Computed values

Formula & Space group & System & Theory & Volume [Å³/atom] \\
\hline
Cu$_{2}$Al$_{3}$ & P$\bar{3}$m1 & - & EAM (force field) & 16.0 \\
HfNbB$_{4}$ & P6/mmm & - & LAK & 9.8 \\
WSTe & P$\bar{6}$m2 & uniaxial strain ∥ [1$\bar{1}$00]: +2% & PET-OMat-S+D3(BJ) (machine-learned potential) & 20.9 \\
GeSi$_{2}$ & Cm & uniaxial strain ∥ [100]: -1% & PBEsol & 20.9 \\